DFT results

Crystal & Space group & Case & Functional & DOS near E$_{F}$ (about ±0.2 eV) [states/eV per atom] & Spin polarisation in the vicinity of the Fermi level [%] & Largest atomic spin magnetic moment [μ_B] \\
\hline
tetragonal Fe$_{6}$CoPt & P4/mmm, tetragonal & biaxial ε$_{∥}$ = -0.5%, (001) plane & GGA-PBE & 0.628 & -36.07 & 2.738 \\